r2SCAN+rVV10 run on 4H-SiC(0001) surface with every top-layer Si capped by one H, after 6.1 H per nm² are exchanged for Cl, lateral cell area of 0.98 nm² (remark: on the hexagonally stacked one of this polytype's two terraces) finished: nbb,broken per simulation cell = 0
RPBE on r2SCAN geometries run on niobium metal (Nb) (space group Im-3m), vacancy-assisted bismuth migration, on the Nb sublattice, in a pair with one Nb vacancy (remark: the same calculation in r2SCAN missed its lab check on differences between solutes) finished: activation energy of diffusion with equilibrium vacancies = 2.96 eV, Q at fixed vacancy concentration = 0.35 eV
r2SCAN+rVV10 run on a shorted capacitor of wurtzite Al0.67Sc0.33N (0001) between Mo(110) electrodes, 8 cation planes thick, ordered alloy with zigzag chains of the rarer cation, bcc Mo strained to fit the film, single domain, with Mg in place of all the outermost cations at its top interface, at the top electrode (remark: this method missed its lab check; an interface reacted; includes any change in the interface's bonding) finished: switching-induced shift of the electron injection barrier (P away from minus toward the electrode) = 0.67 eV, λ_eff = 0.028 angstrom
PBEsol + Landauer transport run on Ta in fcc Ir (at the Σ3 (111)[1-10] coherent twin STGB), substitutional solute on the Ir site, 3.12 atoms nm⁻² (remark: the same calculation in r2SCAN missed its lab check on pure metals' clean boundaries; may not be converged) finished: change in specific resistance relative to the clean grain boundary = 0.204 fΩ m², ASR (area-specific resistance) = 0.300 fΩ m², mean electron reflection probability = 36.5 %, conductance per area from the Landauer formula = 1.214 ×10¹⁵ S/m²
r2SCAN+rVV10 run on bare (110) surface of In0.5Ga0.5As, etch step (*As)(*Br)GaBr2 → the surface without it + GaBr3(g) (GaBr3 leaving; once the site has reacted with 3 Br2), periodic slab with a lateral area of 1.46 nm² (remark: not checked against measurements; no saddle was found; the alloy is an ordered stand-in) finished: ΔE‡ = 1.12 eV, overall activation energy (maximum energy rise from any state to any later state, desorption included) = 1.12 eV
DFT-LDA run on Pca2₁ ZrO2 with 6.25% In on cation sites, compensated by vacancies on 1.56% of O sites, (001) film, -2% biaxial strain, Zr30In2O63 SQS cell, homogeneous polarization switching with polar and spacer layers interchanged (remark: not checked against measurements) finished: ferroelectric switching energy barrier = 31.8 meV per formula unit, E_reversed − E_initial (dopants fixed in place) = 15.7 meV per formula unit, Psp (half the switching charge along c) = 56.4 μC/cm2
HSE06 on r2SCAN geometries run on C (space group Fd-3m), Ge on C's site at the Lomer edge dislocation, Burgers vector 1/2⟨110⟩, line along ⟨110⟩, glide plane (001), core structure: 5/7 ring, one defect per 10.1 Å of line (remark: not checked against measurements; the crystal between the cell's cores is strongly sheared) finished: equilibrium charge state q at the dislocation core for EF = E_VBM + Eg/2 = 0.00 e, ground-state charge of the defect in bulk material away from the dislocation, EF at the middle of the band gap = 0.00 e
rev-vdW-DF2 run on HI adsorbed on Ru(0001) with a precoverage of 5.9 C2H5 nm⁻², simulation cell of 1.02 nm² in the surface plane (remark: this method missed its lab check on clean surfaces) finished: E_ads (negative if bound) = -0.25 eV
HSE06 on r2SCAN geometries run on amorphous InGaZnO4 of low density (5.24 g/cm³), O vacancy with one H 3.9 Å away (charge 0; as H on metal; the missing O was bonded to 1 In, 2 Ga and 1 Zn; the metals nearest to the vacant site are In at 2.0 Å, Zn at 2.3 Å, Zn at 2.4 Å, In at 2.6 Å and Zn at 3.5 Å) (remark: not checked against measurements; a learned potential made the glass; it may ionize in a larger cell; this form is never the stable one in HSE06) finished: standard deviation σ of the entire In, Ga and H hyperfine pattern in ESR = 370.8 mT, residual In, Ga and H hyperfine-induced ESR width without the dominant nucleus (SD of the full spectrum about its centre) = 59.9 mT, PR_spin (fraction of cell, ≈170 atoms) = 0.044
transition-state theory on PBE0-D3(BJ) on r2SCAN+rVV10 geometries run on amorphous LaAlO3 network, one Ar atom (remark: not checked against measurements; a learned potential made the glass; uncertain by an order of magnitude or more; a real film may be far more permeable; in some cells one of the path's saddles is unconfirmed, so the barrier may be too low) finished: median log10 gas permeability over 5 cells (mol·m⁻¹·s⁻¹·Pa⁻¹, dilute limit, 25 °C) = -71.9, median log10 gas permeability over 5 cells (mol·m⁻¹·s⁻¹·Pa⁻¹, dilute limit, 200 °C) = -50.7, median log10 gas permeability over 5 cells (mol·m⁻¹·s⁻¹·Pa⁻¹, dilute limit, 400 °C) = -39.9
harmonic transition-state theory on RPBE//rev-vdW-DF2 run on reaction Rh(cod)(Cp)* → Rh(Cp)* + cod* on Rh(111) precovered with 1.3 (Cp) per nm², 1.57 nm² cell, cod: 1,5-cyclooctadiene (remark: DFT didn't follow the whole path; may be too fast, as any rise to the separated fragments isn't counted; the reactant is unbound in this method, so this means little) finished: log10(kf/s⁻¹) at 200 °C = -6.4, log10(kf/s⁻¹) at 300 °C = -2.9, log10(kf/s⁻¹) at 400 °C = -0.4
r2SCAN+rVV10 run on MeOH adsorbed on AlN(10-10), with one F on each top Al and one H on each top N, undissociated, 1.08 molecules/nm² finished: shortest H···O hydrogen-bond distance (surface N-H donor) = 2.06 angstrom, largest change in C-O bond length on adsorption = 0.013 angstrom, largest change in O-H bond length on adsorption = 0.006 angstrom, largest change in C-H bond length on adsorption = -0.003 angstrom
harmonic transition-state theory on rev-vdW-DF2 run on loss of one CH3CH(CH3)O ligand from adsorbed Ti(CH3CH(CH3)O)4 to give adsorbed Ti(CH3CH(CH3)O)3 and adsorbed CH3CH(CH3)O on Si-terminated TiSi2(111) in the C54 structure, carrying 13.2 H per nm², simulation cell of 1.82 nm² in the surface plane (remark: this method missed its lab check on clean surfaces' barriers; the surface itself rearranges; the layer has a lower arrangement that the search missed; the saddle has no imaginary mode on a rigid slab; the search may have missed a lower arrangement of the layer; may include a further rebuilding of the surface; may be too fast, as any rise to the separated fragments isn't counted) finished: log10(kf/s⁻¹) at 200 °C = -2.1, log10(kf/s⁻¹) at 300 °C = 0.6, log10(kf/s⁻¹) at 400 °C = 2.5
BEEF-vdW on rev-vdW-DF2 geometries run on β-Ga2O3, clean (010) surface, ordered monolayer of the thiol C8H18S (R-SH → RS* + H*, R = octyl, H* on a surface anion), areal density 4.37 nm⁻², 3-molecule supercell (remark: not checked against measurements; the uncoated surface has a lower, rebuilt form) finished: per-molecule reaction energy ΔEr (from the uncoated surface and gaseous reactant, ΔEr < 0 favorable) = -1.93 eV
ωB97M-V/SMD//B3LYP-D4 run on TS3, F⁻ cleavage of the Si-N bond of SiF3-NHSi(OH)3 (SiN_x cluster), aqueous, 3 further explicit waters, etchant at 1 mol/L, associative path; at this point: 2 H transfers finished: Si–N(leaving group) Wiberg bond index = 0.52, intrinsic atomic orbital partial charge on the central silicon atom = 1.96 e, intrinsic atomic orbital (IAO) charge of the departing nitrogen = -1.09 e
TASK run on vacant O site near the interface of SiO2 on both polar faces of Al0.25Ga0.75N, Al0.25Ga0.75N(000-1) N-face/amorphous SiO2, interface 2, 1.8 Å into the SiO2, site with 1 Ga + 1 Si nearest neighbours (remark: one site in one model; a metastable level in HSE06; the defect moves or rebonds away from this site; not converged with the cell's size; the same calculation in HSE06 missed its lab check) finished: E(+2/+1) − EV, with EV of Al0.25Ga0.75N = 2.57 eV, E(+1/0) − EV, with EV of Al0.25Ga0.75N = 1.00 eV